Computed values

compound, symmetry, system, functional, remark, result
tetragonal Fe₅B₂Si, I4/mcm, "Mn substituting for Fe (MnFe) (4-fold site), with 10% manganese", SCAN, -, average DOS within approximately ±0.4 eV of the Fermi level 0.568 states/eV per atom; spin polarization near the Fermi level -32.40 %; total magnetization of the cell 19.71 Bohr magnetons; largest single-site spin moment (m_max) 2.391 Bohr magnetons
tetragonal YCuAsP, P4/nmm, "Pb substituting for As (PbAs), with 25% lead", DFT (r2SCAN), doubtful, average DOS within approximately ±0.4 eV of the Fermi level 0.258 states/eV per atom
trigonal TiMoS₂Se₂, P3m1, "neutral S vacancy (VS) (site 2 of 4), simulation box of 36 atoms", PBE+D3(BJ), -, average DOS within approximately ±0.4 eV of the Fermi level 0.342 states/eV per atom
tetragonal ScHf₃Al₁₂, P4mm, "neutral Hf vacancy (VHf) (site 2 of 3), simulation box of 32 atoms", DFT-PBE, -, average DOS within approximately ±0.4 eV of the Fermi level 0.329 states/eV per atom
cubic Ti₄Co₇Ge₆, Im-3m, "neutral Ti vacancy (VTi), simulation box of 34 atoms", DFT (LDA), -, average DOS within approximately ±0.4 eV of the Fermi level 0.653 states/eV per atom
monoclinic ordered W₀.₇₅Mo₀.₂₅Si₂, P2/m, "As substituting for Si (AsSi) (site 1 of 4), with 12.5% arsenic", LAK, -, average DOS within approximately ±0.4 eV of the Fermi level 0.194 states/eV per atom
tetragonal Re₂Al, I4/mmm, "neutral Al vacancy (VAl), simulation box of 27 atoms", DFT-PBEsol, -, average DOS within approximately ±0.4 eV of the Fermi level 0.470 states/eV per atom
ZrMoN2, P-6m2, "neutral N vacancy, 36-atom cell", WC, -, average DOS within approximately ±0.4 eV of the Fermi level 0.318 states/eV per atom
trigonal ordered Ta₀.₅Nb₀.₅N, P-3m1, "neutral Ta vacancy (VTa), +1.2% biaxial strain in the (0001) plane, 32-atom supercell", DFT-PBE, -, average DOS within approximately ±0.4 eV of the Fermi level 0.255 states/eV per atom
tetragonal Mg₆Zn₂BN, P4/mmm, -, DFT-PBE, -, average DOS within approximately ±0.4 eV of the Fermi level 0.392 states/eV per atom
monoclinic Zr₆P₂O, C2/m, "neutral Zr vacancy (VZr) (15-fold site), simulation box of 27 atoms", DFT-PBE, -, average DOS within approximately ±0.4 eV of the Fermi level 0.639 states/eV per atom
orthorhombic Hf₃NbO₈, Pmm2, -, DFT-PBE, doubtful, average DOS within approximately ±0.4 eV of the Fermi level 0.309 states/eV per atom
WMo2, P-3m1, -, rev-vdW-DF2, -, average DOS within approximately ±0.4 eV of the Fermi level 0.606 states/eV per atom
orthorhombic ordered Sr₁.₅Ca₁.₅Hg₂, Amm2, "Al substituting for Hg (AlHg) (site 3 of 3), with 25% aluminum", PBE+D3, -, average DOS within approximately ±0.4 eV of the Fermi level 0.909 states/eV per atom
monoclinic WAsBr, Pm, -, PBE+D3(BJ), -, average DOS within approximately ±0.4 eV of the Fermi level 0.424 states/eV per atom
tetragonal WPt₃, I4/mmm, "Re substituting for W (ReW), with 20% rhenium", DFT (r2SCAN), -, average DOS within approximately ±0.4 eV of the Fermi level 0.629 states/eV per atom
Zr4Co2FeNiIn2, Amm2, -, DFT-PBE, -, "average DOS within approximately ±0.4 eV of the Fermi level 0.945 states/eV per atom; energy of mixing ΔE_mix (reference states: Zr₂CoNiIn and Zr₂CoFeIn, both in space group Cmmm) 22.61 meV per atom"
tetragonal TaRuN, P4/nmm, "neutral Ta vacancy (VTa), simulation box of 24 atoms", LAK, -, average DOS within approximately ±0.4 eV of the Fermi level 0.548 states/eV per atom
trigonal InGa₂Bi₃, P3m1, "neutral interstitial Li (Liᵢ), simulation box of 24 atoms", PBE+D3(BJ), -, average DOS within approximately ±0.4 eV of the Fermi level 0.159 states/eV per atom
monoclinic PdNiSi₂, P2₁/m, "Pt substituting for Pd (PtPd), 1/8 substitution", DFT-PBE, -, average DOS within approximately ±0.4 eV of the Fermi level 0.326 states/eV per atom
rhombohedral Ti₇CN₆, R-3m, -, DFT-PBE, -, average DOS within approximately ±0.4 eV of the Fermi level 0.395 states/eV per atom
Co3NiB2, Cmmm, "Pt substituting for Co (site 3 of 3), 16.7% Pt", DFT (LDA), -, average DOS within approximately ±0.4 eV of the Fermi level 1.057 states/eV per atom; spin polarization near the Fermi level -27.47 %; total magnetization of the cell 3.196 Bohr magnetons; largest single-site spin moment (m_max) 0.748 Bohr magnetons
rhombohedral ordered Si₃.₅Ge₂.₅C, R3m, "Bi substituting for Ge (BiGe) (site 4 of 5), 1/15 substitution", GFN1-xTB (tight binding), -, average DOS within approximately ±0.4 eV of the Fermi level 0.117 states/eV per atom
tetragonal TiCo₂InN, P4/mmm, -, DFT-PBEsol, -, "average DOS within approximately ±0.4 eV of the Fermi level 0.850 states/eV per atom; spin polarization near the Fermi level -18.53 %; maximum zone-centre phonon frequency ω_max of the modelled cell 695.0 cm⁻¹; largest single-site spin moment (m_max) 0.930 Bohr magnetons; energy of mixing ΔE_mix (reference states: Ti₃InN and Co₃InN, both in space group Pm-3m) 3.398 meV per atom"